DFT results

[PET-OMat-S (machine-learned potential)] CeLi₂In [P4/mmm], +4.5% shear strain between [001] and [100]: ΔE vs. the undeformed cell = 4.337 meV atom⁻¹, shear stress component = 1.360 GPa
[LDA] MnCo₂Ni [P4/mmm] (remark: not the ground state; doubtful; without LO-TO splitting): highest phonon wavenumber at q = 0 (without LO–TO splitting) = 300 cm-1
[PBEsol] Sr2MnO3 [C2/c], +2% biaxial strain in the (001) plane, other dimensions held (remark: not the ground state): largest atomic spin magnetic moment = 4.128 Bohr magnetons, ΔE vs. the undeformed cell = 6.749 meV atom⁻¹, mean in-plane normal stress in the tension-positive convention = 3.639 GPa
[MS-B86bl] Gd₂AgZn [P4/mmm], +1% biaxial strain in the (001) plane: density of states within about 0.2 eV of the Fermi energy = 0.734 states/eV per atom, average vF = 3.550 10⁵ m/s, spin polarisation of the electronic states near the Fermi level = 18.61 %, largest atomic spin magnetic moment = 7.004 Bohr magnetons
[PBEsol] InGa₂BAs₄ [P-4m2] (remark: doubtful: the gap is so narrow that the bands may be crossed or inverted): calculated band-gap energy = 0.14 eV
[rev-vdW-DF2] Te₃As₄ [R-3m], -3% uniaxial strain along [0001]: ΔE vs. the undeformed cell = 3.105 meV atom⁻¹, uniaxial stress (tension positive) = -1.261 GPa
[HSE06+D3(BJ)] C₂₆H₁₀N₄Se₄ [P-1], on the lattice of C26H10N4S4: calculated smallest valence-to-conduction band gap at the same k-point = 0.777 eV
[LDA] CdO [Fm-3m], +0.8% biaxial strain in the (001) plane: density of states within about 0.2 eV of the Fermi energy = 0.230 states/eV per atom, average vF = 2.258 10⁵ m/s, ΔE vs. the undeformed cell = 1.280 meV atom⁻¹, mean in-plane normal stress in the tension-positive convention = 2.029 GPa
[r2SCAN+D3(BJ)] Pt₂S₂SeTe [P2₁/m]: formation enthalpy = -0.44 eV/atom
[PET-OMat-S (machine-learned potential)] Ag₂InBi₂ [P2₁/m]: formation enthalpy = 0.07 eV/atom
[PET-MAD-S 1.6 (machine-learned potential)] ScCo2C [P6222], at 2.5 GPa: mean atomic volume = 11.0 A^3/atom
[PET-OMat-S (machine-learned potential)] Zr₄CoNiGe₂Si₂ [Cm]: formation enthalpy = -0.85 eV/atom